Calculated properties

We ran r2SCAN on the zinc gallium nitride ZnGaN2 (P3m1) (spin polarization neglected) and found that its volumetric mass density is 5.57 g cm⁻³, its E_coh per atom is 3.77 eV atom⁻¹ and its DOS(EF) is 0.055 per eV per atom. We ran r²SCAN+rVV10 on OsO3 (P21/c) and found that its volumetric mass density is 8.70 g cm⁻³, its E_coh per atom is 5.27 eV atom⁻¹ and its DOS(EF) is 0.088 per eV per atom.